monoclinic Ir3Se2Te4 (space group No. 12), -1.5% axial strain in the [100] direction by PET-OMat-S (machine-learned potential) -> volume 22.9 Å³ per atom
triclinic Hg4Au3AgS4 (space group No. 2), +3% (100) biaxial strain by HSE06 -> volume 27.2 Å³ per atom
hexagonal Al4Pt6CaSr (space group No. 191) by WC (remark: doubtful: it includes the strain energy of another functional's geometry) -> formation energy -1.03 eV atom⁻¹
cubic PbEr3B (space group No. 221) by PET-OMat-S (machine-learned potential) -> formation energy -0.42 eV atom⁻¹
trigonal LuYN2 (space group No. 164) by r²SCAN -> absorption edge at α = 10 μm⁻¹ 1.253 eV, reflectivity at 589 nm 25.87 %, n at 589 nm 2.821, n at 193 nm 2.449, extinction coefficient k at 193 nm 1.070
tetragonal Al4Ag2PtCo (space group No. 99) by SevenNet-0 (machine-learned potential) (remark: without LO-TO splitting) -> highest-frequency Γ mode without LO–TO splitting 358 1/cm
trigonal HgLiCsF6 (space group No. 149) by GGA-PBEsol -> computed band gap 0.00 eV
tetragonal Pd4W3V5 (space group No. 107), I4mm ordered phase, 67% dissimilar pairs by PET-OMat-S (machine-learned potential) -> formation energy -0.07 eV atom⁻¹